Calculated properties

| Compound | Symmetry | Case | Functional | Remark | Result | observed |
|---|---|---|---|---|---|---|
| ordered GeS0.5Se0.5 | P3m1 | Sb_{Se}, 1 in every 9 substituted | r²SCAN+rVV10 | - | N(E) within ~0.4 eV of E_F 0.098 states/eV per atom | - |
| CuCoMgO4 | Imma | Va_{O}^{0} (3-fold site), 28-atom supercell, referenced to the pure elements | GGA-PBEsol | doubtful | E_form 2.95 eV | - |
| Cr2V(001) surface | I4/mmm | 4.3 Å thick film | GGA-PBEsol | doubtful | total magnetic moment per atom 1.16 μB per atom | - |
| FePSe | P21/c | (001) surface, 10.6 Å film | DFT-LDA | - | VBM depth below vacuum 5.33 eV | - |
| Mn3Sn | P63/mmc | (10-10) surface, 13.9 Å film | HSE06 hybrid DFT | doubtful | work function Φ 4.41 eV | - |
| LuYLi2S4 | I-4m2 | - | MS0 | - | average volume per atom 19.9 Å3/atom | - |
| Sc2SbTe | P4/mmm | (110) surface, 5.8 Å film | r²SCAN+SOC | doubtful | work function Φ 3.76 eV | - |
| ordered Mg0.5Zn0.5SiO3(001) surface | C2/c | 5.0 Å thick film | r²SCAN+D3(BJ) | - | specific surface energy 1.47 J/m^2 | - |
| CuAlSe2 (copper aluminium diselenide) | P42/m | (101) slab, 8.3 Å thick film | HSE06 hybrid DFT | - | calculated band gap 3.42 eV | bulk CuAlSe2 (chalcopyrite, I-42d): band gap = 2.71 eV |
| Ga7Au2Ca3 | C2/m | Ga_{Au}^{0}, 36-atom supercell, referenced to the pure elements | PET-OMat-S (machine-learned potential) | - | E_form 0.74 eV | - |
| VCa3N3 | Cmcm | Co_{V}, 1 in every 4 substituted | TM | - | net spin magnetization integrated over the cell 2 μB; highest spin magnetic moment among all atomic sites 1.362 μB | - |
| TaV5W4 | P4/mmm | - | PET-MAD-S 1.6 (machine-learned potential) | - | VRH shear modulus G 70.24 GPa; Young's modulus E in the Hill approximation 188.2 GPa; elastic modulus C11 312.3 GPa; elastic modulus C12 139.0 GPa; elastic modulus C13 139.4 GPa; elastic modulus C33 302.2 GPa | - |
| Zn2Ag2Ca3P4 | P-3m1 | Y_{Ca} (next to 3 Ag, 6 P and 3 Zn), 1 in every 9 substituted | r2SCAN meta-GGA | - | lattice constant a 4.222 Å; c-axis lattice parameter 14.33 Å; mean dopant–neighbour distance over the 12 closest atoms 3.122 Å; relative change in volume per atom -0.763 % | - |
| ordered Sn0.5Ge0.5S0.5Se1.5 | P-1 | Te_{Se} (site 1 of 3), 1 in every 12 substituted | HSE06+D3(BJ) | - | calculated highest occupied to lowest unoccupied eigenvalue gap 0.000 eV | - |
| MgTi4S8 | R-3m | Cl substituting for S (3-fold site), 1 in 32 | PET-OMat-S (machine-learned potential) | - | substitution energy E_sub -0.96 eV | - |
| BaMgAg | P4/nmm | (100) surface, 7.0 Å film | r2SCAN meta-GGA | doubtful | N(E) within ~0.2 eV of E_F 0.832 states/eV per atom | - |